According to PBE+U, RbTl2CoO3 [Pmmn, No. 59] has a lattice parameter a of 6.206 Å, a unit-cell parameter b of 7.089 Å and a c of 7.830 Å.
At the DFT (PBE) level, CoNiCu [Fmm2, No. 42] shows a lattice parameter a of 2.609 Å, a unit-cell parameter b of 4.148 Å, a c of 12.61 Å, a ρ_calc of 8.820 g/cm3 and an average distance from each atom to its closest neighbor of 2.426 Å.
According to DFT (PBE), MgTiHg6 [P-6m2, No. 187] has a lattice parameter a of 6.462 Å, a c of 4.800 Å, a ρ_calc of 12.21 g/cm3 and an average distance from each atom to its closest neighbor of 3.004 Å.
According to DFT (PBE), a sheet of HfNbS4 has a lattice parameter a of 3.494 Å, a unit-cell parameter b of 6.090 Å, an average distance from each atom to its closest neighbor of 2.503 Å, a vertical height h between the lowest and highest atoms of 3.018 Å, a minimum first-shell distance around Nb of 2.491 Å and a longest Nb bond length in the first coordination shell of 2.501 Å.
At the DFT (PBEsol) level, HfZr2NbN4 [Cmmm] (+0.75% biaxial strain in the (001) plane) shows a lattice parameter a of 6.414 Å, a unit-cell parameter b of 9.060 Å, a c of 3.158 Å, a ρ_calc of 9.227 g/cm3, an average distance from each atom to its closest neighbor of 2.239 Å and a minimum first-shell distance around Nb of 2.276 Å.
At the DFT (PBE) level, Zn2STe [P-4m2] (-3% biaxial strain in the (001) plane) shows a lattice parameter a of 3.998 Å, a c of 5.986 Å, a ρ_calc of 5.041 g/cm3, an average distance from each atom to its closest neighbor of 2.447 Å, a minimum first-shell distance around Zn of 2.393 Å and a longest Zn bond length in the first coordination shell of 2.610 Å.
According to DFT (PBEsol), WHf2SiO8 [P3m1, No. 156] (at 8 GPa) has a lattice parameter a of 5.642 Å, a c of 10.23 Å, a ρ_calc of 4.102 g/cm3 and an average distance from each atom to its closest neighbor of 1.742 Å.
According to PBE+D3(BJ), ordered Hf0.75Zr0.25S2 [C2/m, No. 12] ((100) in-plane biaxial strain of +3%) has a lattice parameter a of 23.57 Å, a unit-cell parameter b of 3.719 Å, a c of 6.433 Å, a ρ_calc of 5.405 g/cm3, an average distance from each atom to its closest neighbor of 2.560 Å and a minimum first-shell distance around S of 2.553 Å.
According to DFT (PBEsol), Cd2Zn3S4Se [R3m] has a lattice parameter a of 3.932 Å, a c of 49.19 Å, a ρ_calc of 4.752 g/cm3, an average distance from each atom to its closest neighbor of 2.385 Å, a minimum first-shell distance around S of 2.315 Å and a longest S bond length in the first coordination shell of 2.502 Å.
According to DFT (PBEsol), Fe3Sn [Fm-3m] (no spin) has a lattice parameter a of 5.827 Å, a ρ_calc of 9.607 g/cm3 and an average distance from each atom to its closest neighbor of 2.523 Å.
According to r2SCAN+D3(BJ), ZrReSe3Te [P3m1, No. 156] (at 6 GPa) has a lattice parameter a of 3.486 Å, a c of 12.32 Å, a ρ_calc of 8.220 g/cm3, an average distance from each atom to its closest neighbor of 2.604 Å and an average distance from the Zr site to its 6 nearest neighbors of 2.732 Å.
According to DFT (PBEsol), Li2TaNbO6 [R3] (at 6 GPa) has a lattice parameter a of 5.054 Å, a c of 13.64 Å, a ρ_calc of 6.335 g/cm3, an average distance from each atom to its closest neighbor of 1.914 Å, a minimum first-shell distance around Nb of 1.892 Å and a longest Nb bond length in the first coordination shell of 2.063 Å.
At the DFT (PBE) level, Fe2Co3Pt3 [P-4m2, No. 115] ((001) in-plane biaxial strain of -1.6%) shows a lattice parameter a of 3.683 Å, a c of 7.627 Å, a ρ_calc of 14.03 g/cm3, an average distance from each atom to its closest neighbor of 2.598 Å, a minimum first-shell distance around Fe of 2.594 Å and a longest Fe bond length in the first coordination shell of 2.709 Å.
According to DFT (PBEsol), BaPbHf2O6 [Pmm2] (+1.6% uniaxial strain along [001]) has a lattice parameter a of 4.118 Å, a unit-cell parameter b of 8.227 Å, a c of 4.214 Å, a ρ_calc of 9.277 g/cm3, an average distance from each atom to its closest neighbor of 2.174 Å and a minimum first-shell distance around Ba of 2.846 Å.
At the DFT (PBE) level, NaBiO2 [R-3m, No. 166] ((10-10) in-plane biaxial strain of +3%) shows a lattice parameter a of 3.525 Å, a c of 17.72 Å, a ρ_calc of 6.742 g/cm3, an average distance from each atom to its closest neighbor of 2.455 Å, a minimum first-shell distance around Bi of 2.432 Å and a longest Bi bond length in the first coordination shell of 2.464 Å.
According to DFT (PBEsol), Mg2MnSe3 [C2/m, No. 12] has a lattice parameter a of 6.617 Å, a unit-cell parameter b of 11.47 Å, a c of 3.827 Å, a ρ_calc of 4.768 g/cm3, an average distance from each atom to its closest neighbor of 2.689 Å and a conventional-cell β of 125.3 deg.
According to DFT (PBEsol), ordered Ti3Al0.5In0.5C [Pmma, No. 51] has a lattice parameter a of 5.893 Å, a unit-cell parameter b of 4.170 Å, a c of 11.80 Å, a ρ_calc of 5.188 g/cm3, an average distance from each atom to its closest neighbor of 2.249 Å and a minimum first-shell distance around Al of 2.888 Å.
According to DFT (PBEsol), NbW2Al6 [C222, No. 21] has a lattice parameter a of 4.872 Å, a unit-cell parameter b of 8.443 Å, a c of 6.814 Å, a ρ_calc of 7.376 g/cm3 and an average distance from each atom to its closest neighbor of 2.642 Å.
As measured, V2O5 (α, Pmmn) at ambient pressure has a density of 3.4 g/cm³. At the DFT (PBE) level, V2O5 (vanadium pentoxide) [I4/mmm, No. 139] (at 1.5 GPa) shows a lattice parameter a of 4.971 Å, a c of 8.745 Å, a ρ_calc of 2.795 g/cm3, an average distance from each atom to its closest neighbor of 1.786 Å and an average distance from the V site to its 5 nearest neighbors of 1.799 Å.
According to DFT (PBE), KScNb2O6 [P4/mmm, No. 123] has a lattice parameter a of 4.019 Å, a c of 7.936 Å, a ρ_calc of 4.739 g/cm3, an average distance from each atom to its closest neighbor of 2.147 Å, a minimum first-shell distance around Sc of 2.685 Å and a longest Sc bond length in the first coordination shell of 2.842 Å.
At the r2SCAN meta-GGA level, Pb4Zr2Sb2O13 [Imm2, No. 44] (at 9 GPa) shows a lattice parameter a of 7.422 Å, a unit-cell parameter b of 7.418 Å, a c of 10.50 Å, a ρ_calc of 8.403 g/cm3, an average distance from each atom to its closest neighbor of 2.053 Å and a minimum first-shell distance around Zr of 2.037 Å.
At the r2SCAN meta-GGA level, NbTi2Si2Ge [P2/m, No. 10] shows a lattice parameter a of 2.950 Å, a unit-cell parameter b of 3.711 Å, a c of 8.570 Å, a ρ_calc of 5.646 g/cm3, an average distance from each atom to its closest neighbor of 2.576 Å and a conventional-cell β of 95.78 deg.
According to DFT (PBEsol), ordered Mg0.5Zn0.5GeO3 [R3, No. 146] has a lattice parameter a of 4.971 Å, a c of 13.83 Å, a ρ_calc of 5.571 g/cm3, an average distance from each atom to its closest neighbor of 1.903 Å, a minimum first-shell distance around Zn of 1.990 Å and a longest Zn bond length in the first coordination shell of 1.990 Å.
According to DFT (PBEsol), PbZnSe2 [R3m, No. 160] (at 1.5 GPa) has a lattice parameter a of 4.008 Å, a c of 24.17 Å, a ρ_calc of 6.380 g/cm3, an average distance from each atom to its closest neighbor of 2.535 Å, a minimum first-shell distance around Pb of 2.800 Å and a longest Pb bond length in the first coordination shell of 2.800 Å.